First-principles data

According to PBEsol ΔSCF on r2SCAN+rVV10 geometries, a surface Ir atom (bonded to 9 Ir, and to N of the adsorbate; level with the adsorbate-free surface's top heavy atom) beside intact adsorbed pyrrole on bare Ir(111) surface (coverage 0.98 × 10¹⁴ cm⁻²) (remark: its lab check passed, but had no case like this) has an E_B(Ir 4f7/2) (E_F = 0, calibrated to one experimental line) of 60.66 eV and an Ir 4f7/2 binding energy shift relative to the substrate peak of -0.15 eV.